At the r²SCAN on HSE06 geometries level, the (Ga_Si–B_Si) defect complex in 4H-SiC (4H polytype, charge -1, spin 1/2, on the hexagonal site of Si and the hexagonal site of Si, about C1 symmetry, nucleus: C with 1 B at 1.82 Å and 3 Si at 1.88 to 1.89 Å, 2.72 Å from the atom with the most spin) shows a N↑ − N↓ in the atom's Voronoi cell of 0.112 electrons.